At the MACE-MPA-0 (machine-learned potential) level, Sc2MgSi2 in P4/mbm shows a shear modulus (Hill average) of 68.23 GPa, a Young's modulus (Hill average) of 164.2 GPa, an elastic constant C11 of 172.3 GPa, an elastic constant C12 of 51.90 GPa, an elastic constant C13 of 56.69 GPa and an elastic constant C33 of 155.5 GPa.